DFT results

crystal  theory  remark  maximum possible log10 k∞ at 200 °C, k∞ in s⁻¹  maximum possible log10 k∞ at 300 °C, k∞ in s⁻¹  maximum possible log10 k∞ at 400 °C, k∞ in s⁻¹
gas-phase reaction Ga(allyl)3 → Ga(allyl)2 + allyl  a collision-limit estimate on ωB97M-V//PBE0-D3(BJ)  not checked against measurements  -7.3  -2.7  0.6